Computed values

Compound, Symmetry, System, Method, Se p contribution to the monolayer conduction band minimum [%]
AuGaSe2 (gold gallium selenide), #72, orbitals: Au Ga Se, r2SCAN+rVV10, 36